Calculated properties

r2SCAN predicts that an O atom (bonded to 2 In and 2 Ga; 2.80 Å from the defect) at an O vacancy holding two H (charge 0; as two H on metals; the missing O was bonded to 2 In and 1 Zn; nearest metals In at 2.0 Å, Zn at 2.1 Å, In at 2.1 Å, Zn at 3.6 Å and Zn at 3.6 Å) in a-InGaZnO₄ at a low density of 5.53 g/cm³ (remark: not checked against measurements; a learned potential made the glass; with the core hole its sign may differ) has an O 1s XPS binding energy shift (initial-state approximation) referenced to the mean of all O sites in the defect-free film of 0.45 eV and a defect-induced initial-state shift in the O 1s binding energy of the same atom of -0.15 eV.